Simulation summary

With DFT-HSE06, we obtain for Zr_V in Sc2VRh5B2 (No. 127) (sublattice concentration 1/4) (remark: doubtful: the cell isn't fully relaxed) a density of states within about 0.4 eV of the Fermi energy of 0.185 states/eV per atom, a spin polarization ratio near the Fermi energy of 4.26 %, a total magnetic moment per cell of 6.014 Bohr magnetons and a maximum atom-resolved spin moment of 1.842 Bohr magnetons. Calculations on Mn_Nb in NbRh (No. 123) (sublattice concentration 1/16) with N12 yield a density of states within about 0.4 eV of the Fermi energy of 0.823 states/eV per atom. With DFT (LDA), we obtain for a neutral In-on-Ca antisite in Ca3Pd2In3Ge (P31m) (27-atom cell) a density of states within about 0.4 eV of the Fermi energy of 0.396 states/eV per atom. With DFT-HSE06, we obtain for neutral V_La (next to 1 Ir) in La5IrGa2 (No. 55) (32-atom supercell) a density of states within about 0.4 eV of the Fermi energy of 0.755 states/eV per atom.